Compound, Symmetry, Theory, ε_2^inter(3 eV), ε_2^inter(5 eV)
Ni₅AgGa₄, P4/mmm, r²SCAN, 6.6, 8.4